When CaNi$_4$O$_6$ (space group Cmcm) (j: 0.3, double counting: following, bands: pbesol, kelvin: 600) is calculated with PBEsol+DMFT at 600 K with J = 0.3 eV, paramagnetic, the paramagnetic DMFT band gap is 0.0 eV, the maximum persistent local magnetic moment along one axis in the paramagnetic state (DMFT) is 1.36 μB and the largest single-axis instantaneous local moment from dynamical mean-field theory is 1.62 μB.